{"compound": "SnCdAgCuSe₄", "space_group": "I-4, No. 82", "method": "TASK", "electron effective mass [m₀]": 0.07}
{"compound": "CdMgRb₂F₆", "space_group": "Fm-3m, No. 225", "method": "SevenNet-l3i5 (machine-learned potential)", "K0 [GPa]": 61}
{"compound": "Ni₄Mn₃Co", "space_group": "P4/mmm, No. 123", "method": "BLYP", "remark": "not the ground state", "net magnetic moment μ [μB per atom]": 0.96}
{"compound": "ZnNaSeH", "space_group": "R-3m, No. 166", "system": "-1.5% isotropic strain within the (11-20) plane", "method": "HSE", "computed electronic band gap [eV]": 3.30}
{"compound": "ScZnSe₂", "space_group": "R-3m, No. 166", "system": "fixed MgScSe₂ cell", "method": "HISS", "frequency of the lowest Γ-point optical mode (negative values denote imaginary frequencies) [cm⁻¹]": 71.15}
{"compound": "CaBaS₂", "space_group": "R-3m, No. 166", "system": "under biaxial strain of +1.6% in the (0001) plane, other dimensions fixed", "method": "PET-MAD-S 1.6 (machine-learned potential)", "strain energy per atom [meV/atom]": 5.278, "average of the two in-plane principal stresses (tension taken as positive) [GPa]": 1.840}
{"compound": "Mo₄V₃Ta", "space_group": "Pmmm, No. 47", "method": "HISS", "density of states within about 0.2 eV of the Fermi energy [states/eV per atom]": 0.596}
{"compound": "Ag₂MgGeO₄", "space_group": "I-4, No. 82", "method": "HSE", "computed electronic band gap [eV]": 1.98}
{"compound": "IrKS₂", "space_group": "R-3m, No. 166", "method": "PET-MAD-S 1.6+D3(BJ) (machine-learned potential)", "isotropic shear modulus μ (Hill approximation) [GPa]": 41.04, "Hill Young's modulus EH [GPa]": 103.4, "c11 [GPa]": 171.8, "c12 [GPa]": 52.19, "c13 [GPa]": 45.98, "c33 [GPa]": 73.22}
{"compound": "Cu₂In₂AuSb", "space_group": "R-3m, No. 166", "method": "r²SCAN", "formation energy per atom [eV/atom]": -0.06}
{"compound": "Cu₄LiRh", "space_group": "F-43m, No. 216", "method": "GGA-PBEsol", "K0 [GPa]": 140}
{"compound": "Mg₂CaBaSr₂P₂As₂", "space_group": "Cm, No. 8", "method": "GGA-PBEsol", "remark": "doubtful", "static dielectric constant ε0": 16.3}
{"compound": "pseudocubic Si3P4", "space_group": "P-43m", "method": "AK13", "remark": "doubtful", "direction-averaged hole mass mh (harmonic mean) [m₀]": 0.431}
{"compound": "Ni₂PdRhGe₂", "space_group": "P4mm, No. 99", "method": "DFT-LDA", "volume per atom [Å^3/atom]": 12.8}
{"compound": "AuPtSr₄", "space_group": "P4/mmm, No. 123", "method": "r²SCAN", "density of states within about 0.2 eV of the Fermi energy [states/eV per atom]": 0.598, "orientationally averaged unscreened plasma frequency [eV]": 3.119, "basal-plane Drude plasma energy ħω_p [eV]": 3.099, "Drude ħω_p (c-axis component) [eV]": 3.159, "direction-averaged ρλ [10⁻¹⁶ Ω m²]": 24.34, "in-plane ρ0 × λ (⊥ c) [10⁻¹⁶ Ω m²]": 24.23}
{"compound": "AlGaN₂", "space_group": "P-4m2, No. 115", "method": "r²SCAN", "frequency of the lowest Γ-point optical mode (negative values denote imaginary frequencies) [cm⁻¹]": 160.1, "lattice thermal conductivity (κxx + κyy + κzz)/3 at room temperature [W/(m·K)]": 113.6, "κL perpendicular to c at room temperature [W/(m·K)]": 132.4, "c-axis lattice thermal conductivity at room temperature [W/(m·K)]": 76.14, "directionally averaged lattice thermal conductivity at room temperature without isotope scattering [W/(m·K)]": 122.9}
{"compound": "TaTi₃N", "space_group": "Pm-3m, No. 221", "method": "GGA-PBEsol", "frequency of the lowest Γ-point optical mode (negative values denote imaginary frequencies) [cm⁻¹]": 185.6}
{"compound": "LuFrSe₂", "space_group": "R-3m, No. 166", "system": "+0.8% isotropic strain within the (10-10) plane", "method": "HSE", "computed lowest direct bandgap [eV]": 2.644}
{"compound": "KNaTeBr6", "space_group": "P312", "method": "MS2", "remark": "doubtful", "direction-averaged hole mass mh (harmonic mean) [m₀]": 3.519}
{"compound": "BiBeO₃", "space_group": "R3, No. 146", "method": "GGA-PBEsol", "formation energy per atom [eV/atom]": -1.39}
{"compound": "MnSeF", "space_group": "P3m1, No. 156", "system": "under +1.5% shear between [11-20] and [1-100]", "method": "DFT-LDA", "computed electronic band gap [eV]": 0.00}
{"compound": "SrPdGa", "space_group": "P-6m2", "method": "HSE", "density of states within about 0.2 eV of the Fermi energy [states/eV per atom]": 0.571}
{"compound": "Ta2NbPt3Al6", "space_group": "Cmmm", "method": "r²SCAN", "mean nearest-neighbour (NN) distance of tantalum for a coordination number of 12 [Å]": 2.875}
{"compound": "Cd4Zn2Al", "space_group": "I4/mmm", "method": "MACE-MPA-0 (machine-learned potential)", "remark": "doubtful: it relaxed to a cell whose proportions differ from the given one's by over 8%", "volume per atom [Å^3/atom]": 21.4}